Calculated properties

crystal; space group; functional; result; measured
Hf2CoIrBi2; Pm; r2SCAN shifted to the HSE06 gap; "refractive index nb at 589 nm 4.98; RI at 589 nm (20° from the c axis) 4.99; refractive index for 589 nm light polarised at an angle of 30° to the a-axis 5.01"; -
ordered TlI0.2Br0.8; I4/mmm; r2SCAN+rVV10 shifted to the HSE06 gap; "refractive index perpendicular to the c axis at 589 nm 2.41; index of refraction for c-polarized light (589 nm) 2.40"; TlI0.2Br0.8 (phase not stated): refractive index = 2.468 (at 589 nm)
CuInSiTe4; I-4; r2SCAN+rVV10 shifted to the HSE06 gap; "refractive index perpendicular to the c axis at 589 nm 3.79; index of refraction for c-polarized light (589 nm) 3.92"; -
K3CeAc2Se6; C2/m; r2SCAN+rVV10 shifted to the HSE06 gap; "refractive index at 589 nm normal to the ab plane 2.00; refractive index nb at 589 nm 2.10; refractive index along the a axis at 589 nm 2.10"; -